Relaxed structures from a DFT study of a free-standing 1.46 nm diameter [110] nanowire of PtAl2 (Fm-3m); 41 atoms per repeat

They can include metastable forms, forms that only their symmetry keeps from distorting, and reference structures, such as a clean host or a free molecule. Many lattices were held, and may come from another functional.

A wire (27 Al and 14 Pt atoms), relaxed in PBEsol:
41
Lattice="4.172 0 0 0 25.3 0 0 -12.65 21.9104" pbc="T F F"
Al 2.086 8.244 4.761
Al 0 4.7 4.926
Pt 0 9.427 5.536
Pt 2.086 5.877 5.558
Pt 0 2.402 5.686
Al 2.086 3.471 6.436
Al 0 7.11 6.412
Al 2.086 10.457 6.459
Al 0 2.341 8.138
Al 2.086 5.904 8.082
Al 0 9.509 8.069
Pt 0 7.121 8.924
Pt 2.086 10.697 8.943
Pt 0 0.05 9.012
Pt 2.086 3.506 8.962
Al 2.086 1.113 9.77
Al 0 4.718 9.819
Al 2.086 8.31 9.772
Al 0 11.673 9.948
Al 0 0.099 11.433
Al 2.086 3.476 11.516
Al 0 7.07 11.482
Al 2.086 10.676 11.496
Pt 2.086 1.087 12.332
Pt 2.086 8.257 12.321
Pt 0 4.675 12.383
Pt 0 11.85 12.448
Al 0 2.304 13.21
Al 2.086 5.871 13.221
Al 0 9.459 13.171
Al 2.086 12.63 13.491
Al 2.086 1.125 14.829
Al 0 4.665 14.919
Al 2.086 8.285 14.877
Al 0 12.021 14.983
Pt 0 2.25 15.686
Pt 2.086 5.885 15.748
Pt 0 9.574 15.667
Al 2.086 10.817 16.055
Al 2.086 3.463 16.349
Al 0 7.158 16.334

A wire (27 Al and 14 Pt atoms), relaxed in r2SCAN:
41
Lattice="4.172 0 0 0 25.3 0 0 -12.65 21.9104" pbc="T F F"
Al 2.086 8.213 4.755
Al 0 4.665 4.96
Pt 0 9.403 5.52
Pt 2.086 5.846 5.556
Pt 0 2.364 5.709
Al 2.086 3.447 6.442
Al 0 7.092 6.402
Al 2.086 10.425 6.443
Al 2.086 5.911 8.077
Al 0 9.526 8.054
Al 0 2.369 8.159
Pt 0 7.139 8.922
Pt 2.086 10.708 8.933
Pt 0 0.058 8.973
Pt 2.086 3.522 8.972
Al 2.086 1.111 9.747
Al 0 4.741 9.834
Al 2.086 8.33 9.782
Al 0 11.677 9.949
Al 0 0.122 11.391
Al 2.086 3.474 11.523
Al 0 7.089 11.495
Al 2.086 10.701 11.493
Pt 2.086 1.077 12.305
Pt 2.086 8.278 12.337
Pt 0 4.68 12.4
Pt 0 11.873 12.448
Al 0 2.29 13.198
Al 2.086 5.888 13.237
Al 0 9.477 13.184
Al 2.086 12.652 13.488
Al 2.086 1.111 14.805
Al 0 4.659 14.94
Al 2.086 8.292 14.902
Al 0 11.997 14.966
Pt 0 2.23 15.671
Pt 0 9.582 15.689
Pt 2.086 5.882 15.762
Al 2.086 10.822 16.078
Al 2.086 3.441 16.327
Al 0 7.162 16.339
